DFT results

With r2SCAN+U, we obtain for orthoferrite TmFeO₃ a formation energy per atom of -2.9 eV per atom.